SiH3(NMe2) adsorbed on zinc-blende ZnS(110), with one H2S for each top Zn, a third of them split into SH and H, coverage 0.82 per nm², reacted: SiC2H10N (with H from the surface, unbound) | HSE06-D3//r2SCAN+rVV10 (remark: not checked against measurements; the surface is metastable, as it has a lower form; other products may be lower) | energy of reactive adsorption from the gas phase, negative for exothermic adsorption: -0.93 eV